With r2SCAN+rVV10, we obtain for the etch step (*O)2SiF(OH) + HF(g) + H2O(g) → (*O)SiF2(OH) + *OH + H2O(g) (HF breaking the Si-O back bond, with H2O as the proton's relay) on OH-terminated α-quartz SiO₂(0001) (9.7 geminal silanols/nm²) (surface unit cell of 1.44 nm²) (remark: the saddle covers only a later part of the step) a Bader charge of the reacting Si at the TS of 3.36 e and a Bader charge of the reacting F at the TS of -0.88 e.
With r2SCAN+rVV10, we obtain for the reaction N-H* + N-SiH3* → (N)2SiH2* + H2 (later ligand exchange; following N-H* + SiH3(NiPr2) → N-SiH3* + HNiPr2; the grafted Si is bonded to one NH of the surface) on beta-Si₃N₄ (0001) surface, 6.0 NH₂/nm² + 6.0 NH/nm² (surface cell area 1.50 nm²) a net Bader charge of the reacting Si atom at the saddle point of 2.98 e.